First-principles data

Task: estimate the DFT (r2SCAN) result for Al on La's site next to a vacancy of La in hexagonal La2O3 (P-3m1) (charge -3) (remark: such values missed their lab check, which had only other elements).
Answer: mean initial-state La 3d binding energy shift of 2 atoms at 3.2 Å from the defect centre, relative to the pristine crystal -0.33 eV and initial-state La 3d core-level shift ΔEB with respect to the perfect crystal for the atom at 5.9 Å from the defect centre -0.57 eV